DFT results

compound  symmetry  system  theory  remark  result
bond-breaking step CH3OH* → CH3O* + hydrogen adatom on molybdenum (321) with a preadsorbed C6H6 density of 1.2 nm⁻²  -  1.67 nm² of surface per periodic cell  harmonic transition-state theory on optB88-vdW//rev-vdW-DF2  the same calculation in rev-vdW-DF2 missed its lab check on clean surfaces' barriers  log10 of the forward rate constant in s⁻¹ (200 °C) 11.1; log10 of the forward rate constant in s⁻¹ (300 °C) 11.4; log10 of the forward rate constant in s⁻¹ (400 °C) 11.7; log10 of the backward rate constant in s⁻¹ (300 °C, per site at unit coverages) -5.3
amorphous form of In2O3  -  O atom (bonded to 4 In; 2.59 Å from the defect) at interstitial H (charge -1; as a hydroxyl; nearest metals In at 2.5 Å, In at 2.6 Å, In at 2.7 Å, In at 2.9 Å and In at 3.0 Å)  HSE06 on r2SCAN geometries  such values missed their lab check; a learned potential made the glass; it may ionize in a larger cell; metals trap two of the electrons, and in HSE06 such forms are almost never as stable as charge +1; the sign means little, as η is near 1  quadrupole coupling C_Q of ¹⁷O 1.11 MHz
near-interface Si dangling bond with three C back-bonds at SiO2 on both polar faces of 4H-SiC, in model 3  -  0.6 Å into the 4H-SiC from interface 1, the Si face, (0001), of 4H-SiC against SiO2, total charge 0, reaction: Si• + H2O → Si-OH + H  DFT (r2SCAN)  one path at one site in one model; the released atom ends up bonded, not free; the top is that of the reactants' approach, before the bond breaks; not checked against measurements  energy of the transition state relative to the neutral dangling bond alone and H2O in the gas -0.06 eV
monoclinic HfO2  P21/c  Sc on Hf's site next to interstitial Cu, net spin 0 μB at charge 0 and 1 μB at charge -1, in a metastable form at charge 0  hybrid DFT (HSE06)  one charge is never the lowest (negative U)  mass-weighted displacement ΔQ between the charge states (0/-1) 3.01 amu^½ Å; largest displacement of an atom between the charge states (0/-1) 0.18 Å
monoclinic ZrO2  P2_1/c, No. 14  Cl_O–Mg_Zr complex, charge 0, spin 1/2, on the O site with 3 Zr at a mean 2.09 Å, about C1 symmetry, nucleus: Cl with 1 Mg at 2.34 Å, 3 Zr at 2.49 to 3.26 Å and 1 O at 2.50 Å, part of the defect, 2.5 Å from the atom with the most spin  hybrid DFT (HSE06)  this charge is never the stable one; the isotropic part lacks core polarization; in a test radical the isotropic part was over 25% off the all-electron value  principal ³⁵Cl hyperfine value (smallest in size) 28.7 MHz; principal ³⁵Cl hyperfine value (middle in size) 28.7 MHz; principal ³⁵Cl hyperfine value (largest in size) 90.0 MHz
clean (111) surface of nickel  -  C atom (in C6H5CoO; bonded to H, 2 C and Co; one of 5 alike) of the adsorbed product of the step CoCp(CO)2 → Co(C5H5)(CO)* + CO*, surface concentration Γ = 1.20 nm⁻²  PBEsol ΔSCF on r2SCAN+rVV10 geometries  not checked against measurements; the product may have lower forms  core-level C 1s binding-energy shift (relative to C bonded to H, 2 C and Co in gaseous CoCp(CO)2, after adding the adsorbate-free surface's work function) -1.58 eV
wet-etch reaction in which liquid water breaks the Si-Si bond of silicon modeled as a Si(OH)3-SiH2SiH3 cluster  -  pure water, 3 explicit water molecules added, associative alternative to the lowest pathway identified  LC-ωPBE-D3(BJ)/SMD//B3LYP-D4  this method missed its lab check  Gibbs energy barrier at 25 °C (largest rise from the reactants or any minimum reached first) 111.0 kJ/mol
Rh(CH2CHCH2)(CO)2* + O* -> Rh(CH2CHCH)(CO)2* + OH* on Rh (100)  -  -  rev-vdW-DF2  this method puts whole depositions too far uphill  reaction energy (each species adsorbed separately) -0.26 eV